First-principles data

Compound  Symmetry  Case  Functional  Minimum optical phonon frequency ω_min at the Γ point (imaginary modes negative) [cm⁻¹]
tetragonal AgGa₄AlS₈  No. 111  -  r2SCAN  47.20
monoclinic BiSbSTeSe  No. 8  +1% biaxial strain parallel to (100)  r²SCAN+D3(BJ)  -30.97